MnCoPt2Ni2 [P2/m], (001) surface, 12.7 Å film; r2SCAN; magnetic moment 1.35 Bohr magnetons per atom
Fe2Co3NiPd2 [P-1]; HISS; magnetic moment 1.70 Bohr magnetons per atom
TiW2Mn [F-43m], (110) surface, 10.8 Å film; rMS-RPBEl; magnetic moment 0.23 Bohr magnetons per atom
Nb2Fe3Al [P6_3/mmc]; r2SCAN; magnetic moment 0.85 Bohr magnetons per atom